Simulation summary

formula & symmetry & system & method & remark & result \\
\hline
VC & Fm-3m & brittle cleavage parallel to the (110) crystallographic plane, cut between atomic planes 1.47 Å apart, with V and C outermost on both sides & PBEsol on rescaled r2SCAN geometries & not checked against measurements; may be of another magnetic state; the slab has begun to turn into another phase & ideal work of separation to form two surfaces relaxed with (1×1) periodicity 6.85 J m⁻²; rigid W_sep (both faces together, unrelaxed) 7.96 J m⁻² \\
amorphous ternary oxide containing indium and zinc in a mole ratio of 1 to 5 & - & O atom (bonded to 1 In and 3 Zn; 2.70 Å from the defect) at an O vacancy (charge +2; the missing O was bonded to 4 Zn; nearest metals Zn at 2.1 Å, Zn at 2.4 Å, Zn at 2.5 Å, Zn at 3.1 Å and Zn at 3.2 Å) & r²SCAN & not checked against measurements; a learned potential made the glass; includes a lasting rearrangement of the glass; without the cell's charged background, about 0.2 eV higher per unit of positive charge; with the core hole its sign may differ & O 1s binding energy shift in the initial-state approximation, relative to the O mean in the pristine film 0.06 eV; initial-state contribution to the O 1s binding energy shift, referenced to the same atom with no defect present 0.08 eV \\
the aqueous cleavage of the Si-O bond of Si-OH at a corner of the cage Si4O6, whose other corners bear H (a cluster model of SiO2) by HF2⁻ & - & 3 further explicit waters, etchant at 1 mol/L, associative path & PBE0-D3(BJ)/SMD//B3LYP-D4 & this method missed its lab check; the change with temperature is unreliable & common logarithm of the transition-state theory (TST) rate per bond per second in 1 molar etchant at 80 °C 5.7 \\
P/N co-substituted anatase TiO2 with 1 P on the Ti sublattice and 1 N on the O sublattice per 16 f.u. & - & lowest arrangement found, stress-free & PBEsol & the same calculation in r2SCAN+rVV10 missed its lab check; the rutile cell is partly reconstructed; the rutile cell can't hold a distortion that may lower it; these methods wrongly put other TiO2 phases below rutile & energy relative to rutile -64.1 meV per formula unit \\
3-layer stack of α-In2Se3-type In2S3 (fourfold side up) in AcBbA BaCcB CbAaC stacking & - & sites lettered from the bottom, anions in capitals & r2SCAN+rVV10 & rough, as the gap is nearly or fully closed & van der Waals gap between the facing atomic planes of layers 1 and 2 from the bottom 3.016 Å; van der Waals gap between the facing atomic planes of layers 2 and 3 from the bottom 3.019 Å \\
wurtzite AlN & P63mc & As on Al's site, net spin 0 μB at charge 0 and 1 μB at charge -1 & HSE06 & one charge is never the lowest (negative U) & generalized coordinate change ΔQ, charge states 0/-1 3.43 amu^½ Å; peak atomic displacement for the 0/-1 charge-state pair 0.36 Å \\
CH3CH(CH3)NC(CH3)NC(CH3)CH3 adsorbed on the Al-terminated NiAl(100) surface & - & - & rev-vdW-DF2 & - & nearest surface Al distance from adsorbate C 2.18 Å; nearest surface Al distance from adsorbate N 1.88 Å; longest C-C bond length in the adsorbate 1.53 Å; r_max(C–N), adsorbate-internal bonds 1.52 Å \\
H-precovered 4H-SiC(0001) surface with bilayer steps, bare only where the reaction needs open sites & - & reaction Al(CH3)3(g) → Al(CH3)2* + CH3* (dissociative adsorption; Al(CH3)2 goes to the C atom and CH3 to the Si atom) at an atom of a step's edge and a top atom bonded to it (bare C and bare Si), 2.62 nm² cell & RPBE//r2SCAN+rVV10 & not checked against measurements & adsorption energy before reaction (negative if bound) 0.21 eV \\
α-cristobalite SiO2(101) slab with 4.9 single Si–OH groups per square nanometer of surface & - & reaction O-SiCl3* + OH → O-SiCl2(OH)* + Cl (ligand's substitution by a radical; following O-H* + SiCl4 → O-SiCl3* + HCl; the grafted Si is bonded to one O of the surface), 1.63 nm² cell & HSE06-D3(BJ)//r2SCAN+rVV10 with a CCSD(T) cluster correction & not checked against measurements; a barrierless path may exist; a lower path may exist & intrinsic activation energy (adsorbed state to transition state) 0.20 eV; barrier height measured from the separated reactants 0.17 eV; ΔE‡_rev (adsorbed products → TS) 1.50 eV; maximum rise in energy from any state to a later one on the full reaction and desorption profile 0.28 eV \\
zinc-blende Si0.5Ge0.5 & - & nearest-neighbor P_Ge–O_i pair, an ordered alloy, charge 0, spin 1/2, about Cs symmetry, nucleus: Si with 1 P at 2.31 Å and 3 Ge at 2.39 to 2.41 Å, 2.31 Å from the atom with the most spin & HSE06 & this charge is never the stable one; probably depends on the cell's size; sensitive to the k-mesh & ∫(ρ↑ − ρ↓) dV over the atom's Voronoi cell 0.051 electrons; atomic s spin population ρ_s (PAW sphere) 0.003 electrons; p-orbital spin population in the atom's PAW sphere 0.009 electrons; d-orbital spin population in the atom's PAW sphere 0.003 electrons \\
TaN & P-62m & Cr_i defect & r²SCAN & not checked against measurements; may not be converged with the cell's size & solution energy of Cr relative to bulk Cr 8.01 eV \\
gaseous ZrC13H32N2O4, the monomer of Zr2(C7H17N2O)2(OEt)6 (C7H17N2O has SMILES CN(C)CC([O-])CN(C)C) & - & from the crystal with space group P-1, 2 formula units per primitive cell, hypothetical packing copied from the Ti analogue, an ordered model of a disordered crystal & rev-vdW-DF2 & - & electric dipole moment 2.55 D \\
reaction of the OH⁻ anion with Ge(OH)3–OGe(OH)3 (model compound for GeO2) that cleaves the Ge–O linkage in water & - & 6 further explicit waters, etchant at 1 mol/L, associative path & r2SCAN-D4/SMD//B3LYP-D4 & this method missed its lab check & Gibbs free energy of the reactant complex relative to the separated reactants at 25 °C -30.3 kJ/mol; Gibbs free energy difference ΔG at 25 °C of transition state 1 (Ge-O formation accompanied by H transfer) with respect to the sum of the isolated reactants -28.0 kJ/mol; ΔG(separated reactants → intermediate adduct) at 25 °C -37.7 kJ/mol; relative free energy of TS2 at 25 °C (Ge-O cleavage, separated reactants taken as zero) -14.8 kJ/mol; G_rel of the product complex (25 °C, reference: infinitely separated reactants) -32.6 kJ/mol \\
Si-O hydrolysis step in acidic wet etching of SiGe (modeled by the SiH2(GeH3)-OH cluster) with aqueous H3O⁺ & - & 3 further explicit waters, etchant at 1 mol/L, associative path & DLPNO-CCSD(T)/CBS//B3LYP-D4 plus ωB97M-V/SMD solvation & this method missed its lab check; probably too high, as the hydronium must stay beside the bond & Gibbs free energy of the reactant complex relative to the separated reactants at 25 °C 32.3 kJ/mol; ΔG(separated reactants → intermediate adduct) at 25 °C 52.6 kJ/mol; G_rel of the product complex (25 °C, reference: infinitely separated reactants) 30.9 kJ/mol \\
N_O defect in melt-quenched amorphous InGaZnO4 (quench rate: 270 K/ps) & - & at an O site originally bonded to Ga at 1.87 Å, Ga at 1.92 Å, In at 2.18 Å, Zn at 2.22 Å & r²SCAN & a learned potential made the glass; not checked against measurements, and a related check on crystals missed; the RPA puts such levels lower in energy; one site in one model; may include the glass's own relaxation; includes a lasting rearrangement of the glass & (+1/-1) level's depth below the conduction band minimum 0.56 eV \\
amorphous HfO2 with a surface OH density of 6.7 nm⁻² & - & C atom (in C4H10AlO; bonded to 3 H and C; one of 2 alike) of the adsorbed product of the step O-H* + AlMe2(OiPr) → O-AlMe(OiPr)* + CH4, coverage 0.84 per nm² & HSE06 ΔSCF on r2SCAN+rVV10 geometries & not checked against measurements; one small patch, and a learned potential made the glass; the product may have lower forms & C 1s XPS chemical shift vs. C bonded to 3 H and one C in gaseous Me2Al(OiPr) -0.58 eV \\